Computed values

r2SCAN molecular dynamics predicts that the recoil ejection of SiF(NH2) from the surface of β-Si3N4(0001) with 6.0 NH2 and 6.0 NH per nm², then modified (added HF: 0.7 per nm²) (kick along the outward normal to the group SiF(NH2) as a whole, which has 2 Si-N bonds to the surface and whose Si lies 1.57 Å below the highest atom, 1.50 nm² cell at 0 K, one trajectory after a recoil of 13.35 eV, the departing fragment being the kicked atoms with any ligands that hung on them, less any that have broken away) (remark: may be off, as the trajectory didn't conserve energy well) has a F_restore on the departing fragment, t = 8.34 fs of 6.83 eV/Å, a F_restore on the departing fragment, t = 17.97 fs of 7.39 eV/Å, a F_restore on the departing fragment, t = 30.47 fs of 6.70 eV/Å, a F_restore on the departing fragment, t = 49.58 fs of 2.46 eV/Å, a F_restore on the departing fragment, t = 79.58 fs of 0.53 eV/Å and a F_restore on the departing fragment, t = 126.02 fs of 1.93 eV/Å.